{"formula": "cubic BaPtSn", "sg": "P2_13, cubic", "xc": "r²SCAN", "magnetic moment per atom [μB per atom]": 0.0}
{"formula": "In2Ga3P3S3", "sg": "Cm", "xc": "HSE06", "magnetic moment per atom [μB per atom]": 0.0}
{"formula": "monoclinic NiIn31S32", "sg": "Cm, monoclinic", "xc": "r²SCAN", "remark": "the magnetic order is undecided", "magnetic moment per atom [μB per atom]": 0.0}
{"formula": "tetragonal TmPd6Bi", "sg": "P4/mmm, tetragonal", "xc": "r²SCAN", "remark": "4f moments left out", "magnetic moment per atom [μB per atom]": 0.0}
{"formula": "Nb18Ga11Sb", "sg": "C2", "xc": "r²SCAN", "magnetic moment per atom [μB per atom]": 0.0}
{"formula": "cubic Pr3Ni4Ga4", "sg": "I-43m, cubic", "xc": "r²SCAN", "remark": "4f moments left out", "magnetic moment per atom [μB per atom]": 0.1}
{"formula": "LaAuI", "sg": "P-3m1", "xc": "r2SCAN+rVV10", "magnetic moment per atom [μB per atom]": 0.0}
{"formula": "tetragonal CuBe2GaTe4", "sg": "I-4, tetragonal", "xc": "r2SCAN+rVV10", "magnetic moment per atom [μB per atom]": 0.0}
{"formula": "BaNi2P2", "sg": "I4/mmm", "xc": "r²SCAN", "magnetic moment per atom [μB per atom]": 0.0}
{"formula": "trigonal Sc9Ga3O2", "sg": "P-3m1, trigonal", "xc": "r²SCAN", "magnetic moment per atom [μB per atom]": 0.3}
{"formula": "tetragonal CsYSe4", "sg": "P4/nbm, tetragonal", "xc": "r²SCAN", "magnetic moment per atom [μB per atom]": 0.0}
{"formula": "YCu9Si2", "sg": "I41/amd", "xc": "r²SCAN", "magnetic moment per atom [μB per atom]": 0.0}
{"formula": "TaPt2Be", "sg": "P4/mmm", "xc": "r²SCAN", "magnetic moment per atom [μB per atom]": 0.0}
{"formula": "rhombohedral BiSb2Te4", "sg": "R-3m, rhombohedral", "xc": "r2SCAN+rVV10", "magnetic moment per atom [μB per atom]": 0.0}
{"formula": "orthorhombic SrSi2O5", "sg": "Cmce, orthorhombic", "xc": "r²SCAN", "magnetic moment per atom [μB per atom]": 0.0}
{"formula": "monoclinic MgCdZn2S4", "sg": "Pc, monoclinic", "xc": "r²SCAN", "magnetic moment per atom [μB per atom]": 0.0}
{"formula": "CdInSbTe", "sg": "Pmn21", "xc": "r²SCAN", "magnetic moment per atom [μB per atom]": 0.0}
{"formula": "tetragonal ZrSiSe (zirconium silicon selenide)", "sg": "P4/nmm, tetragonal", "xc": "r²SCAN", "magnetic moment per atom [μB per atom]": 0.0}
{"formula": "tetragonal Cu16Cd8Sn7SiTe32", "sg": "I-42m, tetragonal", "xc": "r2SCAN+rVV10", "magnetic moment per atom [μB per atom]": 0.0}
{"formula": "cubic La2CdO4", "sg": "Fd-3m, cubic", "xc": "HSE06", "magnetic moment per atom [μB per atom]": 0.0}
{"formula": "tetragonal La2ThO4Te", "sg": "P4/mmm, tetragonal", "xc": "r²SCAN", "magnetic moment per atom [μB per atom]": 0.0}
{"formula": "hexagonal TaFeB", "sg": "P-62m, hexagonal", "xc": "r²SCAN", "magnetic moment per atom [μB per atom]": 0.1}
{"formula": "germanium-III", "xc": "HSE06", "magnetic moment per atom [μB per atom]": 0.0}
{"formula": "tetragonal Sm2O2Te", "sg": "I4/mmm, tetragonal", "xc": "r²SCAN", "remark": "4f moments left out", "magnetic moment per atom [μB per atom]": 0.0}